DFT results

O vacancy with added N near the amorphous Al2O3/amorphous InGaZn4O7 interface, 2.2 Å into the amorphous InGaZn4O7 from interface 1 by HSE06 (remark: one site in one model; a metastable level; the glass itself may hold the carrier; the defect moves or rebonds away from this site; includes a wider rearrangement of the stack; this method missed its lab check) => +4/+3 trap level above the valence band edge of amorphous InGaZn4O7 1.79 eV
O_i near the a-HfO2/a-InGaZn4O7 interface, 2.4 Å into the amorphous HfO2 from interface 1, bonded to 3 Hf + 1 O at charge +2, bonded to 4 Hf at charge -2 by HSE06 (remark: one site in one model; a metastable level; the glass itself may hold the carrier; the defect moves or rebonds away from this site; its depth differs with its charge; this method missed its lab check) => +1/0 trap level above the valence band edge of amorphous InGaZn4O7 0.48 eV, separation between the amorphous InGaZn4O7 conduction-band edge and the +1/0 trap level, E_C − E_t 1.99 eV, +1/0 trap level above the valence band edge of amorphous HfO2 0.30 eV, separation between the amorphous HfO2 conduction-band edge and the +1/0 trap level, E_C − E_t 5.26 eV